- gas-phase DEA reaction SbCl3(OH2) + e⁻ → SbCl2(OH2) + Cl⁻: r2SCAN-D4//ωB97X-D3(BJ) (remark: not checked against measurements) thermochemical threshold energy at 0 K -0.10 eV
- freestanding HfO2 membrane with (111) faces and 5 cation layers, derived from the polar oIII polymorph (Pca2_1), polar axis c, with 1 × (OH⁻ added on the positive face and H⁺ added on the negative face) per 45 Å² cell: r2SCAN on r2SCAN+rVV10 geometries (remark: not checked against measurements) surface energy (mean of both faces, relative to the crystal and free H2O at 0 K) 1.06 J/m², energy relative to the bulk monoclinic (P21/c) phase and free H2O at 0 K 359.1 meV per cation, energy of the crystal that it was cut from relative to the bulk monoclinic (P21/c) phase 61.7 meV per cation, energy change from the bare film (per pair of charges put on the faces, taking up H2O, negative if favorable) -2.473 eV
- hydrogen adatom on oxygen-precovered molybdenum (110) (14.3 × 10¹⁴ O atoms/cm²), 1.12 nm² cell: rev-vdW-DF2 (remark: this method missed its lab check on clean surfaces; the layer rearranges into a higher form than its reference, and a lower one may exist; an adsorbed atom has sunk below the surface; the search may have missed a lower arrangement of the layer) formation energy (against H2(g)) 1.04 eV, change in adsorption energy from the clean surface (positive if weaker) 1.75 eV
- Cl on O's site in amorphous In-Ga-Zn oxide (In:Ga:Zn = 10:1:1), charge +1, as a chloride ion, with Cl bonded to Ga at 2.41 Å, In at 2.63 Å, In at 2.77 Å: DFT-r2SCAN (remark: a learned potential made the glass) highest harmonic wavenumber of the defect's atoms, with the host held 296 cm-1, Bader charge of that Cl -0.67 e